Computed values

(BixAu1−x)2Se3 (x = 0.9445) in R-3m, configurationally random alloy
functional: r2SCAN+rVV10
remark: The cell didn't keep the structure that is given, since its atoms moved up to 1.3 Å from their sites, so its values are those of a distorted form; Its Au was calculated without spin, though such an ion may have a moment. In our three tests the state with spin was the lower, so these values may be a wrong state's
formation energy from the elements: -0.4 eV atom⁻¹

ZrSiO4 in I41/amd, Ru migration by the interstitial mechanism, zircon-type, charge +2
functional: DFT-r2SCAN
remark: At the highest saddle the closed shell isn't the lowest electronic state; If the spin changes on the way, to 2 unpaired electrons, the barrier in r2SCAN could be as low as 1.82 eV; If the spin changes on the way, to 2 unpaired electrons, the barrier in HSE06 could be as low as 1.93 eV
migration energy (Em) parallel to [0 0 1]: 2.08 eV
upper limit of the migration energy for three-dimensional diffusion: 3.97 eV